DFT results

Au2 Ge1 Se3 (space group Imm2) by r2SCAN meta-GGA => crystal density 7.697 g/cc, average nearest-neighbour interatomic distance 2.459 Å, cell parameter a 4.261 Å, lattice constant b 12.12 Å, c-axis length 5.874 Å, average distance from the Au site to its 4 nearest neighbors 2.598 Å
Br4 Cs2 F2 Pb1 (space group I4/mmm) by HSE06 hybrid DFT => crystal density 4.302 g/cc, average nearest-neighbour interatomic distance 2.742 Å, cell parameter a 7.678 Å, c-axis length 10.88 Å, average distance from the Br site to its first coordination shell 2.676 Å
Co3 Ga2 Ni3 (space group Pmmm) by DFT (PBEsol) => crystal density 9.257 g/cc, average nearest-neighbour interatomic distance 2.462 Å, cell parameter a 3.460 Å, lattice constant b 3.611 Å, c-axis length 7.070 Å, average distance from the Co site to its 12 nearest neighbors 2.498 Å
C2 Hf3 N2 Nb1 (space group R3m) by r2SCAN meta-GGA => crystal density 11.97 g/cc, average nearest-neighbour interatomic distance 2.242 Å, cell parameter a 3.228 Å, c-axis length 31.40 Å, average distance from the Hf site to its 6 nearest neighbors 2.281 Å
Al3 Ga2 In1 N6 (space group P3m1) by r2SCAN meta-GGA => crystal density 5.018 g/cc, average nearest-neighbour interatomic distance 1.922 Å, cell parameter a 3.197 Å, c-axis length 15.67 Å, average distance from the N site to its 4 nearest neighbors 1.961 Å
Au1 F6 Ru1 (space group P-31c) by r2SCAN meta-GGA => crystal density 5.889 g/cc, average nearest-neighbour interatomic distance 1.949 Å, cell parameter a 5.147 Å, c-axis length 10.13 Å, average distance from the Au site to its 6 nearest neighbors 2.381 Å
RbKAgSb (space group P-6m2) by r2SCAN meta-GGA => crystal density 4.244 g/cc, average nearest-neighbour interatomic distance 3.261 Å, cell parameter a 5.152 Å, c-axis length 12.06 Å, average distance from the Ag site to its 3 nearest neighbors 2.975 Å
Cu2 Mg1 Te4 Ti1 (space group Amm2) by r2SCAN meta-GGA => crystal density 5.111 g/cc, average nearest-neighbour interatomic distance 2.596 Å